{"formula": "TaMoSe3Te", "sg": "Pmm2", "case": "neutral Mo-on-Ta antisite (next to 6 Se), 24-atom cell, from the pure elements", "xc": "PET-MAD-S 1.6 (machine-learned potential)", "remark": "doubtful: it includes the strain energy of another functional's geometry", "E_f [eV]": 0.68}
{"formula": "NbPd5Al", "sg": "P4/mmm", "case": "neutral Al interstitial, 28-atom cell, from the pure elements", "xc": "PBEsol", "E_f [eV]": -0.52}